DFT results

[PBEsol] iron monoboride(001) (space group Pnma, orthorhombic), film 7.9 angstroms in thickness: work function Φ = 4.84 eV; vs measured: FeB (Pnma): work function 3.6 eV